{"compound": "amorphous InGaZnO₄ generated with a cooling rate of 3 K/ps", "system": "O atom (bonded to 1 In, 1 Ga and 1 Zn; 2.65 Å from the defect) at an O vacancy holding two H (charge +2; as one H on metal and a hydroxyl; the missing O was bonded to 1 In, 1 Ga and 2 Zn; nearest metals Ga at 1.9 Å, Zn at 2.1 Å, Zn at 2.5 Å, In at 2.6 Å and Ga at 3.5 Å)", "method": "r2SCAN", "remark": "not checked against measurements; a learned potential made the glass; includes a lasting rearrangement of the glass; without the cell's charged background, about 0.2 eV higher per unit of positive charge; with the core hole its sign may differ", "O 1s binding energy shift in the initial-state approximation, relative to the O mean in the pristine film [eV]": 0.17, "defect-induced initial-state shift in the O 1s binding energy of the same atom [eV]": 0.40}